According to RPBE, a (110)-oriented surface of cubic Sc2CoGa [Fm-3m, no. 225] (remark: on (110), next to Co and Sc) has a DFT-RPBE energy of side-by-side CH4 dissociation products of -0.56 eV.
According to DFT (r2SCAN), Sr2Bi [I4/mmm] has a bulk modulus B0 of 27 GPa.
According to DFT (r2SCAN), Ta5Nb3C4 [Pm] has a V/N of 13.9 Å³/atom.
At the r²SCAN+rVV10 level, CsRbAg2PdTe3 [P21/m] shows a V/N of 31.1 Å³/atom.
At the r²SCAN+rVV10 level, a (10-10)-oriented surface of trigonal Al7P5Se3 [P3m1, no. 156] shows a surface energy of 0.89 J/m^2.
According to DFT (r2SCAN), a (11-26)-oriented surface of rhombohedral MnHfO3 [R3c, no. 161] has a surface energy of 1.53 J/m^2.
At the DFT (r2SCAN) level, V3WC3 [I-43m] shows a calculated VBM–CBM gap of 0.00 eV.
At the DFT (r2SCAN) level, monoclinic Ag3CdGa2Te6 [Pm, no. 6] shows a net magnetic moment μ of 0.00 μB per atom.